{"formula": "Sb4SeTe5", "sg": "C2/m", "case": "sheet, 1 layer", "xc": "LAK", "remark": "doubtful: it includes the strain energy of another functional's geometry", "heat of formation [eV atom⁻¹]": -0.03}
{"formula": "CuCd2ScS4", "sg": "I-42m", "xc": "GGA-PBE", "heat of formation [eV atom⁻¹]": -0.90}
{"formula": "Cd3HgTe4", "sg": "P-43m", "xc": "r2SCAN meta-GGA", "heat of formation [eV atom⁻¹]": -0.47}
{"formula": "SnPbGe2", "sg": "Pmn21", "xc": "SevenNet-l3i5 (machine-learned potential)", "heat of formation [eV atom⁻¹]": 0.11}